Computed values

We ran r2SCAN with spin–orbit coupling on Cr1 Pt1 Rh2 (I4̄m2, #119) and found that its orbital moment μL of Cr for spins parallel to the c axis is 0.021 μ_B and its μ_orb of Cr (spins ∥ a) is 0.028 μ_B. When F4 O1 V2 (C2/c, #15) is calculated with r2SCAN with spin–orbit coupling, the V orbital moment for magnetization along [−0.07 1 0.06] is -0.025 μ_B and the V orbital moment for magnetization along [−0.05 −0.16 1] is -0.024 μ_B. We ran r2SCAN with spin–orbit coupling on Fe1 Ni1 Si1 (Pnma, #62) and found that its Fe orbital moment for magnetization along the b axis is 0.044 μ_B and its orbital moment μL of Fe for spins parallel to the c axis is 0.042 μ_B. When HfNiRh4Zn2 (P4/mmm) is calculated with r2SCAN with spin–orbit coupling, the orbital moment μL of Rh for spins parallel to the c axis is 0.022 μ_B, the μ_orb of Hf (spins ∥ a) is -0.007 μ_B and the μ_orb of Rh (spins ∥ a) is 0.021 μ_B. When Co2 Fe1 Hf4 (R3̄m, #166) is calculated with r2SCAN with spin–orbit coupling, the μ_orb of Fe (spins ∥ a) is 0.004 μ_B, the Fe orbital moment for magnetization along [0.50 1 −0.68] is 0.004 μ_B and the Co orbital moment for magnetization along [0.50 1 −0.68] is 0.045 μ_B. When rubidium vanadium(III) diphosphate (P2₁/c, #14) is calculated with r2SCAN with spin–orbit coupling, the V orbital moment for magnetization along [0.48 0 1] is -0.041 μ_B. When La2MnCo2 (Immm) is calculated with r2SCAN with spin–orbit coupling, the La orbital moment for magnetization along [0 0.12 1] is -0.004 μ_B, the Mn orbital moment for magnetization along [0 0.12 1] is 0.016 μ_B, the Co orbital moment for magnetization along [0 0.12 1] is 0.053 μ_B, the La orbital moment for magnetization along [0 1 −0.05] is -0.012 μ_B, the Mn orbital moment for magnetization along [0 1 −0.05] is 0.004 μ_B and the Co orbital moment for magnetization along [0 1 −0.05] is 0.059 μ_B. We ran r2SCAN with spin–orbit coupling on L10 PdPt (P4/mmm, #123) and found that its orbital moment μL of Pd for spins parallel to the c axis is -0.003 μ_B, its orbital moment μL of Pt for spins parallel to the c axis is 0.105 μ_B, its μ_orb of Pd (spins ∥ a) is -0.023 μ_B and its μ_orb of Pt (spins ∥ a) is 0.146 μ_B. When Fe1 Ni1 Pt1 V1 (I4̄m2, #119) is calculated with r2SCAN with spin–orbit coupling, the orbital moment μL of Fe for spins parallel to the c axis is 0.063 μ_B, the orbital moment μL of Ni for spins parallel to the c axis is 0.016 μ_B, the μ_orb of V (spins ∥ a) is 0.005 μ_B and the μ_orb of Fe (spins ∥ a) is 0.063 μ_B. When Mn1 Se3 Sr1 Zn1 (Cmcm, #63) is calculated with r2SCAN with spin–orbit coupling, the μ_orb of Mn (spins ∥ a) is 0.011 μ_B and the Mn orbital moment for magnetization along the b axis is 0.012 μ_B. When Hf1 Mn3 Pt12 (P4/mmm, #123) is calculated with r2SCAN with spin–orbit coupling, the orbital moment μL of Hf for spins parallel to the c axis is 0.005 μ_B and the μ_orb of Hf (spins ∥ a) is 0.008 μ_B. We ran r2SCAN with spin–orbit coupling on Fe1 Ni2 (Immm, #71) and found that its orbital moment μL of Fe for spins parallel to the c axis is 0.059 μ_B and its μ_orb of Fe (spins ∥ a) is 0.047 μ_B.